Computed values

The (0 1 0) surface plane of monoclinic HfZr3S6 (C2/m) (film 10.7 angstroms in thickness) was studied in DFT (r2SCAN), where its DOS near EF (about ±0.2 eV) equals 0.484 states/eV per atom.

Within r2SCAN+D3(BJ)-ATM, antimony substituting for tellurium (SbTe) (next to 2 Cd and 2 Zn) in orthorhombic CdZn3STe3 (Pmm2) (1 in every 12 substituted) (remark: doubtful: the moment doesn't fit the electron count, so bands are partly filled on this k-mesh) is found to have a total spin magnetic moment of the cell of 0.778 Bohr magnetons and a largest on-site spin moment of 0.193 Bohr magnetons.

Within DFT (r2SCAN), a (001)-oriented film of AuBiO2 (slab thickness of about 12 Å, indexed in the ordered cell, Bi atoms nearest the surface replaced with As) is found to have an EA of 4.3 eV.

Within r2SCAN+D3(BJ), arsenic substituting for tellurium (AsTe) (site 2 of 4) in trigonal HfTiTe4 (P-3m1) (1 in every 24 substituted) is found to have a lattice constant a of 3.876 Å, a unit-cell edge length c of 26.19 Å, an average bond length at the dopant site (3 nearest neighbors) of 2.519 Å and a change in cell volume per atom of -0.798 %.

triclinic ScBiO3 (P-1) was studied in DFT (PBEsol), where its median photon energy hν for optical transitions equals 6.007 eV.

Within DFT-LDA, a neutral N-on-P antisite (site 1 of 4) in Al6NP4As (Pm) (24-atom cell, from the pure elements) (remark: doubtful: it includes the strain energy of another functional's geometry) is found to have a ΔEf of -0.2 eV.

Within PBEsol+D3(BJ), a neutral O interstitial in Ag5InF8 (I-4) (28-atom cell, from the pure elements) (remark: doubtful: it includes the strain energy of another functional's geometry) is found to have a ΔEf of 1.2 eV.

The (1 0 0) surface plane of tetragonal CoAlGe (P4/nmm) (film 9.7 angstroms in thickness) was studied in SOGGA (remark: doubtful: the differences between the cells may be largely numerical noise or rounding), where its workfunction equals 4.8 eV.

Within DFT (PBEsol), monoclinic SrGeN2 (P21/c) is found to have a CBM effective mass of 0.30 m_0.

The (1 1 0) surface plane of orthorhombic RuWO5 (Amm2) (film 5.4 angstroms in thickness) was studied in hybrid DFT (HSE06), where its EA equals 6.1 eV.

Pt substituting for Ir in MgIrZn2 (I4/mmm) (1 in 9) was studied in hybrid DFT (HSE06), where its DOS near EF (about ±0.4 eV) equals 0.278 states/eV per atom.

Within hybrid DFT (HSE06), RhCoNiAl3 (P3m1) is found to have a magnetic moment of 0.3 Bohr magnetons per atom.

Indium substituting for gold (InAu) in tetragonal Au4Cu4Ge (I4/mmm) (1 in every 12 substituted) was studied in HISS, where its DOS near EF (about ±0.4 eV) equals 0.223 states/eV per atom.

Within PBEsol+DMFT, cobalt substituting for nickel (CoNi) in orthorhombic NiSnSb (Pmn21) (1 in every 8 substituted) is found to have a largest long-lived d-shell local moment in the paramagnetic state of 0.129 Bohr magnetons and an instantaneous d-shell moment (maximum over sites) of 1.346 Bohr magnetons.

Within DFT (PBEsol), yttrium substituting for titanium (YTi) in cubic TiRh3 (Pm-3m) (12.5% Y-doped) is found to have a DOS near EF (about ±0.4 eV) of 0.909 states/eV per atom.

Within RPA@r2SCAN, Sc2PN (P4/mmm) is found to have a mixing enthalpy with respect to Fm-3m ScN and Fm-3m ScP of 432.3 meV atom⁻¹.

Within DFT (r2SCAN), tetragonal YFeGe (I4/mmm) is found to have a DOS near EF (about ±0.2 eV) of 0.739 states/eV per atom, a spin polarization near the Fermi level of -37.92 % and a largest on-site spin moment of 2.073 Bohr magnetons.

Within vdW-DF2, CaMg3B16 (Pm) is found to have a CBM effective mass of 0.63 m_0.

Silver substituting for platinum (AgPt) (site 4 of 4) in tetragonal Pt9CuSn2 (P4/mmm) (1 in every 18 substituted) was studied in DFT (PBEsol), where its DOS near EF (about ±0.4 eV) equals 0.694 states/eV per atom.

FePd4CoPt3 (Cm) was studied in EAM (force field), where its polycrystalline shear modulus in the Voigt-Reuss-Hill approximation equals 67.88 GPa, its polycrystalline Young's modulus (Hill) equals 186.1 GPa, its highest phonon frequency at q = 0 for the cell used in the calculation equals 231.5 cm-1, its mixing enthalpy with respect to C2/m FePd4Pt4 and C2/m FePd4Co4 equals -14.21 meV atom⁻¹, its Hill-averaged Poisson ratio equals 0.370 and its isotropic aggregate VP equals 4.713 km s⁻¹.

In4SnTe5 (I4/mmm) was studied in WC, where its DOS near EF (about ±0.2 eV) equals 0.511 states/eV per atom.

The (1 0 0) surface plane of tetragonal Mo4Cr3 (I4/mmm) (film 6.0 angstroms in thickness) was studied in hybrid DFT (HSE06) (remark: doubtful: it includes the strain energy of another functional's geometry), where its surface energy per unit area equals 3.5 J/m^2.

The (010) surface of Hf2TiMoN2 (Amm2) (14.9 Å film) was studied in DFT (r2SCAN), where its surface energy per unit area equals 2.6 J/m^2.

Within r2SCAN+rVV10, aluminum substituting for manganese (AlMn) (site 2 of 2) in triclinic Rb2Mn3O4 (P-1) (1 in every 12 substituted) (remark: not the ground state) is found to have a total spin magnetic moment of the cell of 54 Bohr magnetons and a largest on-site spin moment of 4.152 Bohr magnetons.

Neutral antisite vanadium on the indium sublattice (site 2 of 2) in rhombohedral VIn2AlO6 (R3) (relative to the pure elements, supercell of 40 atoms) was studied in DFT (PBEsol), where its ΔEf equals -1.5 eV.

triclinic FeSi4As3P (P1) was studied in SevenNet-l3i5 (machine-learned potential), where its average volume per atom equals 18 Å^3/atom.

A neutral thallium interstitial (Tl_{i}) in tetragonal Tl3CoCl5 (I4/mcm) (relative to the pure elements, supercell of 36 atoms) was studied in hybrid DFT (HSE06) (remark: doubtful: it includes the strain energy of another functional's geometry), where its ΔEf equals 1.9 eV.

Within r2SCAN+SOC, Ta2Re2W3 (Cm) (remark: doubtful: it includes the strain energy of another functional's geometry) is found to have a mixing enthalpy with respect to C2/m Ta2W5 and C2/m Ta2Re5 of -63.11 meV atom⁻¹.

TaNbGa (Fmm2) was studied in N12, where its DOS near EF (about ±0.4 eV) equals 0.849 states/eV per atom and its mixing enthalpy with respect to I4/mmm Nb2Ga and I4/mmm Ta2Ga equals 1.014 meV atom⁻¹.

Within DFT (r2SCAN), rhombohedral RhPt3Pd3 (R-3) is found to have a DOS near EF (about ±0.4 eV) of 1.554 states/eV per atom.

Within hybrid DFT (HSE06), orthorhombic YbBr2 (Pnnm) (remark: doubtful: two programs disagree under PBEsol; 4f levels left out) is found to have a calculated energy gap of 5.8 eV.

The (0001) surface plane of hexagonal Mg2RuIn (P63/mmc) (film 12.5 angstroms in thickness) was studied in MACE-MPA-0 (machine-learned potential), where its surface energy per unit area equals 0.9 J/m^2.